With r²SCAN+rVV10, we obtain for hexagonal CaPd2Al3 (P6/mmm, No. 191) a main component V_zz of the calcium EFG tensor of 2.58 10²¹ V/m², a Ca quadrupolar asymmetry parameter η_Q of 0.00, a frequency of the highest ⁴³Ca NQR transition of 0.55 MHz and a ⁴³Ca quadrupolar coupling constant of 2.55 MHz.